DFT results

K$_2$TeI$_2$Br$_2$ (Fmmm, no. 69) was studied in TM, where its volume per atom equals 37.2 A^3/atom.

Within LDA, the (110) face of ordered PbS$_{0.6}$Se$_{0.4}$ (C2/m, no. 12) (8.0 Å thick film) is found to have a VBM depth below vacuum of 4.88 eV.

A vanadium substitutional on Mo in molybdenum oxytetrachloride (I4, no. 79) (1 of 4 replaced) was studied in r2SCAN+D3(BJ), where its M$_{tot}$ per cell equals 1 μB and its maximum local spin moment equals 0.425 μB.

A (100) film of Cr4Ru (about 10 Å thick ({210} on the underlying cubic axes), with Ta for the outermost Cr) was studied in r²SCAN (remark: doubtful), where its work function equals 4.04 eV.

Within r²SCAN, AgHg$_2$InSe$_2$S$_2$ (Fmm2, no. 42) is found to have an average nearest-neighbor distance around Se (CN = 4) of 2.652 Å.

Within r²SCAN, a Cd substitutional on Sn in Ti$_6$PtSn$_2$ (P-62m, no. 189) (1 of 6 replaced) is found to have a density of electronic states g(E) within roughly 0.4 eV on either side of the Fermi level of 1.000 states/eV per atom.

A Pb substitutional on In in Ag$_3$In (P6$_3$/mmc, no. 194) (1 of 6 replaced) was studied in rev-vdW-DF2, where its density of electronic states g(E) within roughly 0.4 eV on either side of the Fermi level equals 0.319 states/eV per atom.

Ba4In2O (I41/amd) was studied in r²SCAN, where its density of electronic states g(E) within roughly 0.4 eV on either side of the Fermi level equals 0.267 states/eV per atom.

Within r²SCAN, F substituting for O in Y3O (R-3c) (1 in 8) is found to have a substitution energy of 0.84 eV.

Within LDA, an As substitutional on Sb (site 2 of 3) in Y$_6$Sb$_5$Se (C2/m, no. 12) (1 of 15 replaced) is found to have a density of electronic states g(E) within roughly 0.4 eV on either side of the Fermi level of 0.232 states/eV per atom.

Within PBEsol, a Li substitutional on Ag in AgAl$_6$ (R-3m, no. 166) (1 of 4 replaced) is found to have a substitution energy of -0.32 eV.

Within r²SCAN, a Pb substitutional on Ti in TiAl$_3$N$_4$ (I4/mmm, no. 139) (with 12.5% lead) is found to have a lattice parameter a of 4.136 Å, a lattice parameter c of 8.288 Å, a mean distance between the dopant and its 6 nearest neighbours of 2.173 Å and an atomic volume change ΔΩ/Ω$_0$ of 2.185 %.

Within r²SCAN, CdZn$_7$S$_6$Te$_2$ (Cm, no. 8) is found to have a lattice parameter a of 13.72 Å, a unit-cell parameter b of 7.983 Å and a lattice parameter c of 6.532 Å.

The neutral Al vacancy (next to 8 Al, 2 Cu and 2 Ti) in TiAgCuAl$_9$ (P4mm, no. 99) (24-atom supercell) was studied in HSEsol, where its density of electronic states g(E) within roughly 0.4 eV on either side of the Fermi level equals 0.383 states/eV per atom.

Within PBEsol, Ru$_2$CuAl$_3$ (P4/nmm, no. 129) is found to have a density of electronic states g(E) within roughly 0.4 eV on either side of the Fermi level of 0.345 states/eV per atom.

The (10-10) face of YbZnPb (P6$_3$mc, no. 186) (8.1 Å thick film) was studied in LDA (remark: 4f levels left out), where its theoretical E$_{gap}$ equals 0.00 eV.